Computed values

O vacancy in amorphous In–Ga–Zn–O with a cation ratio In:Ga:Zn of 3:1:2, sample #6 (168 atoms), Fermi level at the CBM, relative to ½O2 | HSE06 (remark: a learned potential made the glass; not checked against measurements; corrected for the glass's own relaxation; a lower path may be missing) | lowest formation energy plus long-range migration barrier (charge +2): 3.05 eV
RuAl (ruthenium aluminide) (#221), Fe substituting for Ru at the (110) antiphase boundary, R = 1/2[1-11], after in-plane sliding away from the ideal structure | RPBE on r²SCAN geometries (remark: not checked against measurements) | segregation energy (on the site nearest the fault plane, negative if bound): 0.119 eV | segregation energy (on the lowest site near the fault, negative if bound): -0.023 eV
anatase TiO2 co-doped with 1 Ga and 1 P on Ti sites per 16 formula units, lowest-energy configuration found, zero stress, space group P1 | r²SCAN+rVV10 (remark: not checked against measurements) | share of O in the valence band edge: 0.96 | share of Ti in the conduction band edge: 0.97
MoO(OH)I2(ads) → MoO2I2(ads) + H(ads) on the Mo(111) surface | r²SCAN+rVV10//rev-vdW-DF2 (remark: this method puts whole depositions too far uphill; a bond is so stretched that an adsorbate may be little more than its pieces) | reaction energy (each species adsorbed separately): -0.66 eV
AlH2(CH3)* fragmentation step giving AlH2* + CH3* on a NiAl(110) slab with an Al/Ni mixed termination | rev-vdW-DF2 | Al-C distance in the transition state (breaking bond): 2.98 Å | magnitude of the transition state's imaginary frequency (rigid slab): 96 cm-1 | net Bader charge on the adsorbate in the transition state: -0.06 e | zero-point correction to the forward barrier: -0.06 eV
V_O + 1H defect complex in low-density a-InGaZnO4, ρ = 5.24 g cm⁻³, n = 21 electron-trap sites, EF = E_CBM | HSE06 (relaxed in HSE06) (remark: a learned potential made the glass; not checked against measurements) | share of sites whose stable charge is +1: 95 % | share of sites whose stable charge is -1: 5 %
added K atom in a-Nb2O5, Fermi energy at midgap | PBEsol on r²SCAN geometries (remark: not checked against measurements; a learned potential made the glass) | most stable charge state: 1 e
Sn2Au7Rb4 (#166), structure optimized with r2SCAN | PBEsol | mean Fermi velocity: 5.34 ×10⁵ m/s
gaseous RuH(dmbd)(OH)(CO)2, dmbd: 2,3-dimethylbutadiene | ωB97X-D3(BJ) (remark: a species has a lower, rearranged form) | dipole moment: 4.43 D
α-silicon nitride, substitutional C on the Si site, Wyckoff position 6c, coordinated by 4 N at an average distance of 1.74 Å | r²SCAN with HSE06 band edges (remark: such peaks were too low in GaN) | emission peak if radiative (hole capture at charge -1): 3.30 eV
ion-pair production in the gas phase (e + Rh(OH)3 → Rh(OH)2⁺ + OH⁻ + e) | r²SCAN-D4//ωB97X-D3(BJ) (remark: not checked against measurements; a ground state's spin is unsure) | thermochemical threshold energy at 0 K: 10.39 eV
dried amorphous SiO2, with strained, exposed Si and 1.4 free OH per nm², surface Si atom (bonded to H and 3 O; 1.4 Å below the adsorbate-free surface's top heavy atom) beside reacted Si2H6 (split into H5Si2 (on O) and H (on Si)), coverage 0.69 per nm² | r²SCAN ΔSCF on r²SCAN+rVV10 geometries (remark: its lab check passed, but had no case like this; one small patch, and a learned potential made the glass; the surface is metastable, as it has a lower form; other products may be lower) | core-level Si 2p3/2 binding energy (from the vacuum level of the adsorbate-free surface, calibrated to one measured line): 108.52 eV | core-level Si 2p3/2 binding-energy shift (relative to the substrate's own line): -0.29 eV | initial-state part of the Si 2p3/2 shift (relative to the substrate's own line): -0.35 eV | final-state (screening) part of the Si 2p3/2 shift (relative to the substrate's own line): 0.06 eV
the reaction SiCH3* + H* → CH4* + Si* on Si-terminated Mo3Si(110) | optB88-vdW//rev-vdW-DF2 (remark: the same calculation in rev-vdW-DF2 missed its lab check) | activation barrier from the separately adsorbed reactants: 1.83 eV
Cl⁺ fragment ion production via e⁻ + TaCl(NH2) → Ta(NH2) + Cl⁺ + 2e⁻ in the gas phase | PBE0-D3(BJ)//ωB97X-D3(BJ) (remark: not checked against measurements; a ground state's spin is unsure) | thermochemical threshold energy at 0 K: 17.97 eV
Ru(0001) slab, initially bare, with O surface coverage of 4.0 atoms per square nanometre, reaction H2O(g) → O(surface) + H2(g), periodic surface cell, 0.76 nm² in area | rev-vdW-DF2//r²SCAN+rVV10 (remark: r2SCAN+rVV10 missed its lab check) | mean reaction energy (from zero up to this coverage): -0.71 eV
beta-gallium oxide, Si-H pair (Si_Ga–H_i), charge 0, at a 4-fold site of Ga, C1 symmetry, local vibrational mode: the 3rd highest of 5, a bend or wag of H across its bonds to Si and Ga | RPBE at r²SCAN's lattice | harmonic wavenumber: 1152 cm-1